Calculated properties

PBEsol+DMFT gives metallic rhodium (#194) (+2% biaxial (0001) strain at constant perpendicular cell length) a calculated band gap of 0.00 eV. When unstrained Rh (phase not stated) is measured, the band gap is 0 eV (a metal, no gap). TM gives TaIn (#198) a calculated band gap of 0.00 eV.